DFT results

Calculations on Co₃FeCe₂P₄ in C222 with PBEsol yield a formation energy referenced to the I4/mmm phases of CeFe₂P₂ and CeCo₂P₂ of 12.44 meV atom⁻¹, a νH of 0.235, a polycrystalline longitudinal sound velocity of 5.633 km/s, an isotropic aggregate VS of 3.313 km/s and an elastic Debye temperature θD of 455.6 K.